Computed values

Q: What does r2SCAN give for a Zn atom (bonded to 4 O; 3.02 Å from the defect) at interstitial H (charge -1; as H on metal; nearest metals Ga at 1.6 Å, Zn at 2.0 Å, Ga at 2.7 Å, Ga at 2.8 Å and Zn at 3.0 Å) in a-InGaZnO4 cooled at a rate of 3 × 10¹² K/s (remark: not checked against measurements; a learned potential made the glass; usually not the lowest form at this charge; without the cell's charged background, about 0.2 eV higher per unit of positive charge; with the core hole its sign may differ)?
A: The initial-state Zn 1s binding energy relative to the average for zinc in the defect-free film is -0.06 eV and the initial-state ΔBE(Zn 1s) vs. the same atom without the defect is 0.03 eV.

Task: estimate the r2SCAN result for a Zn atom (bonded to 5 O; 3.97 Å from the defect) at an O vacancy holding one H (charge +1; as H on metal; the missing O was bonded to 1 Ga and 2 Zn; nearest metals Ga at 1.9 Å, Zn at 2.0 Å, Zn at 2.3 Å, In at 3.0 Å and Ga at 3.4 Å) in amorphous In-Ga-Zn oxide (In:Ga:Zn = 5:1:3) (remark: not checked against measurements; a learned potential made the glass; without the cell's charged background, about 0.2 eV higher per unit of positive charge; with the core hole its sign may differ).
Answer: initial-state Zn 1s binding energy relative to the average for zinc in the defect-free film 0.07 eV and initial-state ΔBE(Zn 1s) vs. the same atom without the defect 0.12 eV

Q: What does r2SCAN give for a Zn atom (bonded to 4 O; 3.94 Å from the defect) at an O vacancy (charge 0; the missing O was bonded to 2 In and 2 Zn; nearest metals Zn at 1.7 Å, In at 2.0 Å, Zn at 2.3 Å, In at 2.5 Å and In at 3.2 Å) in amorphous In-Ga-Zn oxide (In:Ga:Zn = 3:1:2) (remark: not checked against measurements; a learned potential made the glass; it may ionize in a larger cell; with the core hole its sign may differ)?
A: The initial-state Zn 1s binding energy relative to the average for zinc in the defect-free film is 0.13 eV and the initial-state ΔBE(Zn 1s) vs. the same atom without the defect is -0.06 eV.

Q: What does r2SCAN give for a Zn atom (bonded to 4 O; 2.55 Å from the defect) at an O vacancy holding one H (charge +1; as H on metal; the missing O was bonded to 4 Zn; nearest metals Zn at 2.1 Å, Zn at 2.3 Å, Zn at 2.4 Å, Zn at 2.6 Å and Zn at 3.3 Å) in amorphous oxide with a metal composition of In:Ga:Zn = 1:1:4 (remark: not checked against measurements; a learned potential made the glass; includes a lasting rearrangement of the glass; without the cell's charged background, about 0.2 eV higher per unit of positive charge; with the core hole its sign may differ)?
A: The initial-state Zn 1s binding energy relative to the average for zinc in the defect-free film is 0.17 eV and the initial-state ΔBE(Zn 1s) vs. the same atom without the defect is 0.34 eV.

Task: estimate the r2SCAN result for a Zn atom (bonded to 4 O; 2.71 Å from the defect) at interstitial H (charge -1; as a hydroxyl; nearest metals Zn at 2.5 Å, Zn at 2.5 Å, Zn at 2.7 Å, In at 2.9 Å and Zn at 3.1 Å) in amorphous InZnO_x (In/Zn = 1/2) (remark: not checked against measurements; a learned potential made the glass; it may ionize in a larger cell; metals trap two of the electrons, and in HSE06 such forms are almost never as stable as charge +1; includes a lasting rearrangement of the glass; without the cell's charged background, about 0.2 eV higher per unit of positive charge; with the core hole its sign may differ).
Answer: initial-state Zn 1s binding energy relative to the average for zinc in the defect-free film -0.23 eV and initial-state ΔBE(Zn 1s) vs. the same atom without the defect -0.14 eV

Task: estimate the r2SCAN result for a Zn atom (bonded to 4 O; 3.91 Å from the defect) at an O vacancy holding one H (charge -1; as H on metal; the missing O was bonded to 2 In and 1 Ga; nearest metals Ga at 2.0 Å, In at 2.7 Å, In at 3.0 Å, In at 3.1 Å and In at 3.4 Å) in amorphous oxide with a metal composition of In:Ga:Zn = 10:1:1 (remark: not checked against measurements; a learned potential made the glass; it may ionize in a larger cell; metals trap two of the electrons, and in HSE06 such forms are almost never as stable as charge +1; includes a lasting rearrangement of the glass; without the cell's charged background, about 0.2 eV higher per unit of positive charge; with the core hole its sign may differ).
Answer: initial-state Zn 1s binding energy relative to the average for zinc in the defect-free film -0.30 eV and initial-state ΔBE(Zn 1s) vs. the same atom without the defect -0.30 eV

Q: What does r2SCAN give for a Zn atom (bonded to 5 O; 3.70 Å from the defect) at an O vacancy holding one H (charge -1; as H on metal; the missing O was bonded to 2 In and 1 Ga; nearest metals Ga at 1.5 Å, In at 1.7 Å, In at 2.3 Å, Ga at 3.8 Å and In at 3.9 Å) in amorphous In-Ga-Zn oxide (In:Ga:Zn = 2:1:1) (remark: not checked against measurements; a learned potential made the glass; metals trap two of the electrons, and in HSE06 such forms are almost never as stable as charge +1; without the cell's charged background, about 0.2 eV higher per unit of positive charge; with the core hole its sign may differ)?
A: The initial-state Zn 1s binding energy relative to the average for zinc in the defect-free film is -0.24 eV and the initial-state ΔBE(Zn 1s) vs. the same atom without the defect is -0.20 eV.

Task: estimate the r2SCAN result for a Zn atom (bonded to 4 O; 3.74 Å from the defect) at interstitial H (charge -1; as H on metal; nearest metals Zn at 1.6 Å, Zn at 1.7 Å, In at 2.7 Å, Zn at 2.7 Å and In at 2.8 Å) in amorphous InZnO_x (In/Zn = 1/3) (remark: not checked against measurements; a learned potential made the glass; usually not the lowest form at this charge; without the cell's charged background, about 0.2 eV higher per unit of positive charge; with the core hole its sign may differ).
Answer: initial-state Zn 1s binding energy relative to the average for zinc in the defect-free film -0.22 eV and initial-state ΔBE(Zn 1s) vs. the same atom without the defect 0.04 eV

Q: What does r2SCAN give for a Zn atom (bonded to 4 O; 3.81 Å from the defect) at an O vacancy holding one H (charge -1; as H on metal; the missing O was bonded to 1 In, 1 Ga and 1 Zn; nearest metals Ga at 1.7 Å, In at 2.1 Å, Zn at 2.5 Å, Ga at 2.9 Å and Ga at 3.1 Å) in amorphous oxide with a metal composition of In:Ga:Zn = 1:2:1 (remark: not checked against measurements; a learned potential made the glass; it may ionize in a larger cell; metals trap two of the electrons, and in HSE06 such forms are almost never as stable as charge +1; without the cell's charged background, about 0.2 eV higher per unit of positive charge; with the core hole its sign may differ)?
A: The initial-state Zn 1s binding energy relative to the average for zinc in the defect-free film is -0.02 eV and the initial-state ΔBE(Zn 1s) vs. the same atom without the defect is 0.27 eV.

Q: What does r2SCAN give for a Zn atom (bonded to 5 O; to 4 O without the defect; 3.48 Å from the defect) at interstitial H (charge -1; as a hydroxyl; nearest metals Ga at 2.5 Å, Ga at 2.6 Å, Ga at 2.6 Å, Ga at 2.7 Å and Ga at 2.8 Å) in amorphous GaZnO_x (Ga/Zn = 5/1) (remark: not checked against measurements; a learned potential made the glass; metals trap two of the electrons, and in HSE06 such forms are almost never as stable as charge +1; without the cell's charged background, about 0.2 eV higher per unit of positive charge; with the core hole its sign may differ)?
A: The initial-state Zn 1s binding energy relative to the average for zinc in the defect-free film is 0.21 eV and the initial-state ΔBE(Zn 1s) vs. the same atom without the defect is 0.05 eV.

Q: What does r2SCAN give for a Zn atom (bonded to 4 O; 3.96 Å from the defect) at interstitial H (charge -1; as H on metal; nearest metals Ga at 1.6 Å, Ga at 2.4 Å, Zn at 2.4 Å, Zn at 2.9 Å and In at 3.2 Å) in amorphous oxide with a metal composition of In:Ga:Zn = 5:1:6 (remark: not checked against measurements; a learned potential made the glass; usually not the lowest form at this charge; without the cell's charged background, about 0.2 eV higher per unit of positive charge; with the core hole its sign may differ)?
A: The initial-state Zn 1s binding energy relative to the average for zinc in the defect-free film is -0.41 eV and the initial-state ΔBE(Zn 1s) vs. the same atom without the defect is 0.11 eV.

Q: What does r2SCAN give for a Zn atom (bonded to 4 O; 3.53 Å from the defect) at an O vacancy (charge 0; the missing O was bonded to 1 In and 3 Zn; nearest metals Zn at 1.6 Å, Zn at 1.7 Å, In at 2.2 Å, Zn at 2.6 Å and Zn at 3.1 Å) in amorphous InZnO_x (In/Zn = 1/5) (remark: not checked against measurements; a learned potential made the glass; with the core hole its sign may differ)?
A: The initial-state Zn 1s binding energy relative to the average for zinc in the defect-free film is -0.25 eV and the initial-state ΔBE(Zn 1s) vs. the same atom without the defect is 0.03 eV.

Q: What does r2SCAN give for a Zn atom (bonded to 4 O; 4.00 Å from the defect) at interstitial H (charge -1; as H on metal; nearest metals Zn at 1.7 Å, Zn at 2.0 Å, Zn at 2.2 Å, Zn at 3.0 Å and Ga at 3.2 Å) in amorphous GaZnO_x (Ga/Zn = 1/5) (remark: not checked against measurements; a learned potential made the glass; usually not the lowest form at this charge; without the cell's charged background, about 0.2 eV higher per unit of positive charge; with the core hole its sign may differ)?
A: The initial-state Zn 1s binding energy relative to the average for zinc in the defect-free film is -0.39 eV and the initial-state ΔBE(Zn 1s) vs. the same atom without the defect is 0.00 eV.

Task: estimate the r2SCAN result for a Zn atom (bonded to 4 O; 3.63 Å from the defect) at an O vacancy holding one H (charge +1; as H on metal; the missing O was bonded to 1 In, 1 Ga and 2 Zn; nearest metals Zn at 1.9 Å, Ga at 1.9 Å, In at 2.2 Å, Zn at 2.4 Å and In at 3.4 Å) in amorphous oxide with a metal composition of In:Ga:Zn = 1:1:2 (remark: not checked against measurements; a learned potential made the glass; without the cell's charged background, about 0.2 eV higher per unit of positive charge; with the core hole its sign may differ).
Answer: initial-state Zn 1s binding energy relative to the average for zinc in the defect-free film -0.20 eV and initial-state ΔBE(Zn 1s) vs. the same atom without the defect 0.11 eV

Q: What does r2SCAN give for a Zn atom (bonded to 4 O; to 5 O without the defect; 2.89 Å from the defect) at an O vacancy (charge 0; the missing O was bonded to 2 In and 1 Zn; nearest metals In at 1.6 Å, In at 2.3 Å, Ga at 2.8 Å, Zn at 2.9 Å and Ga at 3.4 Å) in amorphous oxide with a metal composition of In:Ga:Zn = 3:2:1 (remark: not checked against measurements; a learned potential made the glass; with the core hole its sign may differ)?
A: The initial-state Zn 1s binding energy relative to the average for zinc in the defect-free film is 0.24 eV and the initial-state ΔBE(Zn 1s) vs. the same atom without the defect is 0.87 eV.

Q: What does r2SCAN give for a Zn atom (neighbours O at 1.90, 1.95, 2.02 and 2.02 Å; nearest metal Ga at 2.81 Å; 2.21 Å from the defect) at an O vacancy (charge +2; the missing O was bonded to 1 Ga and 2 Zn; nearest metals Ga at 1.8 Å, Zn at 2.1 Å, Zn at 2.2 Å, Ga at 3.2 Å and Zn at 3.5 Å) in amorphous Ga-Zn oxide (Ga:Zn = 1:1) (remark: not checked against measurements; a learned potential made the glass; without the cell's charged background, about 0.2 eV higher per unit of positive charge; with the core hole its sign may differ)?
A: The initial-state Zn 1s binding energy relative to the average for zinc in the defect-free film is 0.11 eV and the initial-state ΔBE(Zn 1s) vs. the same atom without the defect is 0.71 eV.

Task: estimate the r2SCAN result for a Zn atom (bonded to 4 O; 3.38 Å from the defect) at an O vacancy (charge 0; the missing O was bonded to 3 Ga; nearest metals Ga at 1.4 Å, Ga at 1.6 Å, Ga at 2.3 Å, Ga at 3.4 Å and Zn at 3.4 Å) in amorphous GaZnO_x (Ga/Zn = 2/1) (remark: not checked against measurements; a learned potential made the glass; with the core hole its sign may differ).
Answer: initial-state Zn 1s binding energy relative to the average for zinc in the defect-free film 0.12 eV and initial-state ΔBE(Zn 1s) vs. the same atom without the defect 0.04 eV

Task: estimate the r2SCAN result for a Zn atom (bonded to 5 O; to 4 O without the defect; 3.55 Å from the defect) at an O vacancy (charge +2; the missing O was bonded to 2 In, 1 Ga and 1 Zn; nearest metals Zn at 1.8 Å, Ga at 2.5 Å, In at 2.6 Å, In at 2.7 Å and Zn at 3.5 Å) in amorphous In-Ga-Zn oxide (In:Ga:Zn = 4:2:3) (remark: not checked against measurements; a learned potential made the glass; the structure isn't a minimum in HSE06; without the cell's charged background, about 0.2 eV higher per unit of positive charge; with the core hole its sign may differ).
Answer: initial-state Zn 1s binding energy relative to the average for zinc in the defect-free film 0.08 eV and initial-state ΔBE(Zn 1s) vs. the same atom without the defect 0.06 eV

Q: What does r2SCAN give for a Zn atom (neighbours O at 1.92, 1.97, 2.03 and 2.44 Å; nearest metal Zn at 2.84 Å; 3.95 Å from the defect) at an O vacancy (charge +2; the missing O was bonded to 3 In and 1 Ga; nearest metals Ga at 1.6 Å, In at 2.1 Å, In at 2.5 Å, In at 2.8 Å and In at 3.3 Å) in amorphous oxide with a metal composition of In:Ga:Zn = 4:1:1 (remark: not checked against measurements; a learned potential made the glass; without the cell's charged background, about 0.2 eV higher per unit of positive charge; with the core hole its sign may differ)?
A: The initial-state Zn 1s binding energy relative to the average for zinc in the defect-free film is 0.25 eV and the initial-state ΔBE(Zn 1s) vs. the same atom without the defect is 0.50 eV.

Task: estimate the r2SCAN result for a Zn atom (neighbours O at 2.01, 2.01, 2.03 and 2.05 Å; H at 1.78 Å; nearest metal Zn at 2.72 Å; 1.78 Å from the defect) at interstitial H (charge -1; as H on metal; nearest metals Zn at 1.8 Å, In at 1.9 Å, Zn at 2.0 Å, Zn at 3.0 Å and In at 3.1 Å) in amorphous InZnO_x (In/Zn = 1/1) (remark: not checked against measurements; a learned potential made the glass; it may ionize in a larger cell; usually not the lowest form at this charge; without the cell's charged background, about 0.2 eV higher per unit of positive charge; with the core hole its sign may differ).
Answer: initial-state Zn 1s binding energy relative to the average for zinc in the defect-free film -0.06 eV and initial-state ΔBE(Zn 1s) vs. the same atom without the defect -0.03 eV

Task: estimate the r2SCAN result for a Zn atom (bonded to 5 O; to 4 O without the defect; 2.55 Å from the defect) at interstitial H (charge +1; as a hydroxyl; nearest metals Zn at 2.5 Å, Zn at 2.5 Å, Zn at 2.7 Å, Zn at 2.9 Å and Zn at 3.2 Å) in amorphous GaZnO_x (Ga/Zn = 1/2) (remark: not checked against measurements; a learned potential made the glass; includes a lasting rearrangement of the glass; without the cell's charged background, about 0.2 eV higher per unit of positive charge; with the core hole its sign may differ).
Answer: initial-state Zn 1s binding energy relative to the average for zinc in the defect-free film 0.46 eV and initial-state ΔBE(Zn 1s) vs. the same atom without the defect 0.17 eV

Q: What does r2SCAN give for a Zn atom (bonded to 3 O; to 4 O without the defect; 1.61 Å from the defect) at an O vacancy (charge 0; the missing O was bonded to 2 In and 2 Zn; nearest metals Zn at 1.6 Å, In at 1.7 Å, In at 2.4 Å, Zn at 2.4 Å and Zn at 3.7 Å) in amorphous In-Ga-Zn oxide (In:Ga:Zn = 2:1:3) (remark: not checked against measurements; a learned potential made the glass; with the core hole its sign may differ)?
A: The initial-state Zn 1s binding energy relative to the average for zinc in the defect-free film is 0.53 eV and the initial-state ΔBE(Zn 1s) vs. the same atom without the defect is 0.41 eV.

Q: What does r2SCAN give for a Zn atom (bonded to 4 O; 3.87 Å from the defect) at an O vacancy (charge +2; the missing O was bonded to 1 Ga and 2 Zn; nearest metals Zn at 2.4 Å, Zn at 2.6 Å, Ga at 2.8 Å, Ga at 3.4 Å and Ga at 3.4 Å) in amorphous oxide with a metal composition of In:Ga:Zn = 1:3:2 (remark: not checked against measurements; a learned potential made the glass; without the cell's charged background, about 0.2 eV higher per unit of positive charge; with the core hole its sign may differ)?
A: The initial-state Zn 1s binding energy relative to the average for zinc in the defect-free film is 0.11 eV and the initial-state ΔBE(Zn 1s) vs. the same atom without the defect is -0.17 eV.